Q: What does r2SCAN meta-GGA give for CuGaS2 in Pmn21?
A: The C44 is 49.5 GPa, the C55 is 47.0 GPa and the C66 is 21.9 GPa.

Task: estimate the r2SCAN meta-GGA result for PtNi₂Sb₆ in P-31m.
Answer: C11 189 GPa, C12 56.9 GPa, C13 69.2 GPa, C33 144 GPa, C44 83.2 GPa and C15 6.0 GPa

Task: estimate the r2SCAN meta-GGA result for LaO₃ in Cmcm.
Answer: C11 202 GPa, C12 51.0 GPa, C13 81.6 GPa, C22 112 GPa, C23 80.6 GPa and C33 182 GPa

Task: estimate the r2SCAN+rVV10 result for CsScUSe5 in Cmcm.
Answer: C11 82.5 GPa, C12 17.9 GPa, C13 21.4 GPa, C22 44.8 GPa, C23 25.8 GPa and C33 60.1 GPa

Task: estimate the r2SCAN meta-GGA result for Sc2Pd2Ga3Al in Cm.
Answer: C46 0.2 GPa

Task: estimate the r2SCAN meta-GGA result for Cu₂CoLa₂ in C2/m.
Answer: C11 77.0 GPa, C12 46.4 GPa, C13 47.4 GPa, C22 77.3 GPa, C23 40.9 GPa and C33 81.5 GPa

Task: estimate the r2SCAN meta-GGA result for SnCaF₆ in P312.
Answer: C11 40.3 GPa, C12 19.9 GPa, C13 31.2 GPa, C33 77.7 GPa, C44 40.4 GPa and C15 10.0 GPa

Q: What does r2SCAN+rVV10 give for ZnEuCsSe₃ in Cmcm?
A: The C11 is 54.8 GPa, the C12 is 17.1 GPa, the C13 is 9.4 GPa, the C22 is 32.5 GPa, the C23 is 11.6 GPa and the C33 is 68.3 GPa.

Q: What does r2SCAN meta-GGA give for MnNiP in Pnma?
A: The C11 is 232 GPa, the C12 is 70.7 GPa, the C13 is 87.7 GPa, the C22 is 211 GPa, the C23 is 104 GPa and the C33 is 292 GPa.

Q: What does r2SCAN+rVV10 give for ordered KTe₀.₅S₁.₅ in P2₁/c?
A: The C44 is 15.4 GPa, the C55 is 7.0 GPa, the C66 is 5.6 GPa, the C15 is -1.6 GPa, the C25 is -1.9 GPa and the C35 is -2.3 GPa.

Q: What does r2SCAN meta-GGA give for PdCo₂ in P-3m1?
A: The C11 is 348 GPa, the C12 is 142 GPa, the C13 is 123 GPa, the C33 is 371 GPa, the C44 is 71.8 GPa and the C14 is -32.2 GPa.

Task: estimate the r2SCAN meta-GGA result for Co₄VTi₅ in P4/mmm.
Answer: C11 248 GPa, C12 87.2 GPa, C13 97.3 GPa, C33 257 GPa, C44 70.9 GPa and C66 68.0 GPa

Q: What does r2SCAN meta-GGA give for Sc3S in Cmcm?
A: The C11 is 165 GPa, the C12 is 43.1 GPa, the C13 is 48.1 GPa, the C22 is 117 GPa, the C23 is 40.4 GPa and the C33 is 133 GPa.

Task: estimate the r2SCAN meta-GGA result for ZrScSr₂O₆ in P2₁/c.
Answer: C44 69.6 GPa, C55 62.9 GPa, C66 74.2 GPa, C15 -0.8 GPa, C25 -1.8 GPa and C35 4.1 GPa

Q: What does r2SCAN meta-GGA give for Sc12TiAl3 in P4/mmm?
A: The C11 is 99.2 GPa, the C12 is 43.6 GPa, the C13 is 46.2 GPa, the C33 is 102 GPa, the C44 is 50.8 GPa and the C66 is 51.2 GPa.

Q: What does r2SCAN+rVV10 give for La6P5Te in C2/m?
A: The C44 is 60.0 GPa, the C55 is 60.3 GPa, the C66 is 46.1 GPa, the C15 is -19.7 GPa, the C25 is 20.3 GPa and the C35 is 0.0 GPa.

Q: What does r2SCAN+U give for Ti₂₃MgO₄₀ in Cm?
A: The C44 is 72.6 GPa, the C55 is 55.5 GPa, the C66 is 79.1 GPa, the C15 is 14.5 GPa, the C25 is -8.6 GPa and the C35 is -17.2 GPa.

Task: estimate the r2SCAN+U result for Cr₂P₄O₁₃ in P2₁/c.
Answer: C46 6.8 GPa

Q: What does r2SCAN meta-GGA give for CdP₂O₆ in C2/c?
A: The C46 is -8.0 GPa.

Task: estimate the r2SCAN meta-GGA result for Au₂Pd₅La in I4/mmm.
Answer: C11 176 GPa, C12 92.2 GPa, C13 130 GPa, C33 167 GPa, C44 58.9 GPa and C66 29.2 GPa

Q: What does r2SCAN meta-GGA give for KVOF4 in P21/c?
A: The C44 is 7.3 GPa, the C55 is 10.6 GPa, the C66 is 13.4 GPa, the C15 is -0.2 GPa, the C25 is -2.1 GPa and the C35 is 2.7 GPa.

Q: What does r2SCAN meta-GGA give for Cr₅La₁₂C₁₅ in P-62m?
A: The C11 is 192 GPa, the C12 is 57.7 GPa, the C13 is 52.1 GPa, the C33 is 196 GPa and the C44 is 32.1 GPa.

Q: What does r2SCAN meta-GGA give for HfF₄ in P2₁/c?
A: The C44 is 47.0 GPa, the C55 is 34.9 GPa, the C66 is 104 GPa, the C15 is -11.7 GPa, the C25 is -4.9 GPa and the C35 is -40.4 GPa.

Q: What does r2SCAN meta-GGA give for Al₄InRhSc in P4/mmm?
A: The C11 is 210 GPa, the C12 is 44.7 GPa, the C13 is 59.4 GPa, the C33 is 195 GPa, the C44 is 58.7 GPa and the C66 is 50.3 GPa.